[DFT-PBE] rhombohedral ordered ScAl0.5Ga0.5O3 (space group R3, rhombohedral): E_f = -2.93 eV per atom